SrPtGe$_{3}$ [No. 107] | DFT-HSE06 | lowest zone-centre optic mode frequency (negative when imaginary): 93.08 cm-1
Zr2NbVN4 [Pmm2] | PET-OMat-S (machine-learned potential) | volume per atom: 11.0 A^3/atom
ScAsS [No. 129] | DFT (LDA) (remark: without LO-TO splitting) | ω$_{max}$(Γ): 299 cm-1
HfTiZn [No. 129] | MS-PBEl | calculated bandgap energy: 0.00 eV
Au$_{5}$Sn [No. 2] | HSE12 | calculated bandgap energy: 0.00 eV [experiment: Au5Sn (R32): band gap = 0 eV (a metal, no gap)]
33R-SiC [R3m], +1% biaxial strain in the (11-20) plane, other dimensions held | DFT-PBEsol | lowest zone-centre optic mode frequency (negative when imaginary): 81.10 cm-1 | ⟨ε$_{∞}$⟩: 7.240 | zero-frequency electronic refractive index (directional average): 2.691 [experiment: unstrained SiC (3C, F-43m): electronic permittivity = 6.52 (300 K); unstrained SiC (moissanite, hexagonal, P63mc): refractive index = 2.66 (at 589 nm, mean index)]
RhCu [No. 129] | LAK | volume per atom: 13.5 A^3/atom
GeSiC [No. 156], P = 1.5 GPa | DFT-HSE06 | calculated bandgap energy: 0.00 eV